DFT results

Within HSEsol, Cs4Au2PBi (space group Amm2) is found to have a theoretical band gap E_g of 1.46 eV.